Calculated properties

pyrite-type CdSe2 by PET-OMat-S (machine-learned potential) => V/N 25.8 Å³ per atom